{"formula": "adsorbed C2H5 on the Al-terminated (001) surface of θ-CuAl2", "case": "slab cell with a surface area of 1.46 nm²", "xc": "r²SCAN+rVV10//rev-vdW-DF2", "remark": "not checked against measurements", "average formation energy per adsorbed species at 0.7 per square nanometre, relative to CH4 and H2 in the gas phase [eV]": 1.01, "average formation energy per adsorbed species at 1.4 per square nanometre, relative to CH4 and H2 in the gas phase [eV]": 0.99, "average formation energy per adsorbed species at 2.7 per square nanometre, relative to CH4 and H2 in the gas phase [eV]": 0.98}
{"formula": "an adlayer of NH2 on Si-terminated PtSi(011) (axes b < a < c)", "case": "1.58 nm² cell", "xc": "rev-vdW-DF2", "remark": "not checked against measurements; the surface itself rearranges", "average formation energy per adsorbed species at 10.1 per square nanometre, relative to NH3 and H2 in the gas phase [eV]": -0.64}
{"formula": "adlayer of atomic H on Al-terminated γ-TiAl(110)", "case": "slab cell with a surface area of 1.37 nm²", "xc": "optB88-vdW//rev-vdW-DF2", "remark": "not checked against measurements", "average formation energy per adsorbate with respect to H2 gas, 0.7 adsorbates/nm² [eV]": -0.55, "average formation energy per adsorbate with respect to H2 gas, 2.2 adsorbates/nm² [eV]": -0.56, "average formation energy per adsorbate with respect to H2 gas, 4.4 adsorbates/nm² [eV]": -0.53, "average formation energy per adsorbate with respect to H2 gas, 6.6 adsorbates/nm² [eV]": -0.48, "average formation energy per adsorbate with respect to H2 gas, 8.8 adsorbates/nm² [eV]": -0.41, "average formation energy per adsorbate with respect to H2 gas, 11.0 adsorbates/nm² [eV]": -0.38}
{"formula": "an adlayer of CH3O on Ni(111)", "case": "0.85 nm² cell", "xc": "optB88-vdW//rev-vdW-DF2", "remark": "not checked against measurements", "E_f/adsorbate (mean) at 1.2 per nm², gas references CH4, H2O and H2 [eV]": 0.45, "E_f/adsorbate (mean) at 2.4 per nm², gas references CH4, H2O and H2 [eV]": 0.48, "E_f/adsorbate (mean) at 4.7 per nm², gas references CH4, H2O and H2 [eV]": 0.53, "E_f/adsorbate (mean) at 5.9 per nm², gas references CH4, H2O and H2 [eV]": 0.65, "E_f/adsorbate (mean) at 7.1 per nm², gas references CH4, H2O and H2 [eV]": 0.73, "E_f/adsorbate (mean) at 8.3 per nm², gas references CH4, H2O and H2 [eV]": 0.78}
{"formula": "NH(ads) on Ru(10-11)", "case": "slab cell with a surface area of 0.93 nm²", "xc": "RPBE//rev-vdW-DF2", "average formation energy per adsorbed species at 1.1 per square nanometre, relative to NH3 and H2 in the gas phase [eV]": -0.41, "average formation energy per adsorbed species at 4.3 per square nanometre, relative to NH3 and H2 in the gas phase [eV]": -0.32, "average formation energy per adsorbed species at 7.6 per square nanometre, relative to NH3 and H2 in the gas phase [eV]": -0.20, "average formation energy per adsorbed species at 9.7 per square nanometre, relative to NH3 and H2 in the gas phase [eV]": -0.01, "average formation energy per adsorbed species at 10.8 per square nanometre, relative to NH3 and H2 in the gas phase [eV]": 0.10, "average formation energy per adsorbed species at 11.9 per square nanometre, relative to NH3 and H2 in the gas phase [eV]": 0.28}
{"formula": "adsorbed Cp layer on the Al-terminated Al3Ta(110) surface", "case": "slab cell with a surface area of 1.4 nm²", "xc": "optB88-vdW//rev-vdW-DF2", "remark": "not checked against measurements", "average formation energy per adsorbed species at 0.7 per square nanometre, relative to CH4 and H2 in the gas phase [eV]": 4.84, "average formation energy per adsorbed species at 1.4 per square nanometre, relative to CH4 and H2 in the gas phase [eV]": 4.85, "average formation energy per adsorbed species at 2.2 per square nanometre, relative to CH4 and H2 in the gas phase [eV]": 4.91, "average formation energy per adsorbed species at 2.9 per square nanometre, relative to CH4 and H2 in the gas phase [eV]": 5.04, "average formation energy per adsorbed species at 3.6 per square nanometre, relative to CH4 and H2 in the gas phase [eV]": 5.17, "average formation energy per adsorbed species at 4.3 per square nanometre, relative to CH4 and H2 in the gas phase [eV]": 5.37}
{"formula": "OH(ads) on Pt(111)", "case": "slab cell with a surface area of 1.29 nm²", "xc": "r²SCAN+rVV10//rev-vdW-DF2", "remark": "at best metastable in rev-vdW-DF2", "average formation energy per adsorbed species at 7.0 per square nanometre, relative to H2O and H2 in the gas phase [eV]": 0.36, "average formation energy per adsorbed species at 15.5 per square nanometre, relative to H2O and H2 in the gas phase [eV]": 0.50}
{"formula": "Si-terminated hexagonal MoSi2(10-11) surface with a layer of adsorbed F atoms", "case": "slab cell with a surface area of 1.07 nm²", "xc": "r²SCAN+rVV10//rev-vdW-DF2", "remark": "not checked against measurements; the surface itself rearranges", "average formation energy per adsorbate with respect to F2 gas, 3.7 adsorbates/nm² [eV]": -4.21, "average formation energy per adsorbate with respect to F2 gas, 7.5 adsorbates/nm² [eV]": -4.23, "average formation energy per adsorbate with respect to F2 gas, 11.2 adsorbates/nm² [eV]": -4.23}
{"formula": "layer of H adatoms on the Mo/N-terminated β-Mo2N(001) surface", "case": "slab cell with a surface area of 1.08 nm²", "xc": "RPBE//rev-vdW-DF2", "remark": "not checked against measurements", "average formation energy per adsorbate with respect to H2 gas, 0.9 adsorbates/nm² [eV]": -0.29, "average formation energy per adsorbate with respect to H2 gas, 3.7 adsorbates/nm² [eV]": -0.26, "average formation energy per adsorbate with respect to H2 gas, 5.6 adsorbates/nm² [eV]": -0.23, "average formation energy per adsorbate with respect to H2 gas, 7.4 adsorbates/nm² [eV]": -0.23, "average formation energy per adsorbate with respect to H2 gas, 11.1 adsorbates/nm² [eV]": -0.19, "average formation energy per adsorbate with respect to H2 gas, 13.0 adsorbates/nm² [eV]": -0.14}
{"formula": "an adlayer of CN on Al-terminated Al3Ti(110)", "case": "1.4 nm² cell", "xc": "RPBE//rev-vdW-DF2", "remark": "not checked against measurements; the surface itself rearranges; lies above a mixture of thinner and denser layers in rev-vdW-DF2", "E_f/adsorbate (mean) at 5.7 per nm², gas references CH4, NH3 and H2 [eV]": 2.69}
{"formula": "layer of adsorbed C5H5 on the Al/Rh-terminated RhAl(110) slab", "case": "slab cell with a surface area of 1.01 nm²", "xc": "RPBE//rev-vdW-DF2", "remark": "not checked against measurements", "average formation energy per adsorbed species at 1.0 per square nanometre, relative to CH4 and H2 in the gas phase [eV]": 6.52, "average formation energy per adsorbed species at 2.0 per square nanometre, relative to CH4 and H2 in the gas phase [eV]": 6.63, "average formation energy per adsorbed species at 3.0 per square nanometre, relative to CH4 and H2 in the gas phase [eV]": 6.83, "average formation energy per adsorbed species at 4.0 per square nanometre, relative to CH4 and H2 in the gas phase [eV]": 7.11}
{"formula": "CH3O/RuAl(100) adlayer system with Al termination", "case": "slab cell with a surface area of 1.07 nm²", "xc": "RPBE//rev-vdW-DF2", "remark": "not checked against measurements; the surface itself rearranges", "E_f/adsorbate (mean) at 9.3 per nm², gas references CH4, H2O and H2 [eV]": 0.69}
{"formula": "adlayer of acac on the Al/Co-terminated CoAl(110) surface", "case": "1.6 nm² cell, acac: acetylacetonate", "xc": "optB88-vdW//rev-vdW-DF2", "remark": "not checked against measurements; the surface itself rearranges", "E_f/adsorbate (mean) at 3.8 per nm², gas references CH4, H2O and H2 [eV]": 4.00}
{"formula": "an adlayer of CH3O on Si-terminated HfSi(210) (axes b < c < a)", "case": "1.07 nm² cell", "xc": "RPBE//rev-vdW-DF2", "remark": "not checked against measurements; the surface itself rearranges", "E_f/adsorbate (mean) at 9.4 per nm², gas references CH4, H2O and H2 [eV]": 1.05}
{"formula": "an adlayer of NH2 on Si-terminated TiSi(210) (axes b < c < a)", "case": "0.97 nm² cell", "xc": "optB88-vdW//rev-vdW-DF2", "remark": "not checked against measurements; lies above a mixture of thinner and denser layers in rev-vdW-DF2", "average formation energy per adsorbed species at 10.3 per square nanometre, relative to NH3 and H2 in the gas phase [eV]": -0.35}
{"formula": "OH(ads) on Mo(110)", "case": "slab cell with a surface area of 1.12 nm²", "xc": "r²SCAN+rVV10//rev-vdW-DF2", "remark": "at best metastable in rev-vdW-DF2", "average formation energy per adsorbed species at 15.2 per square nanometre, relative to H2O and H2 in the gas phase [eV]": -1.24}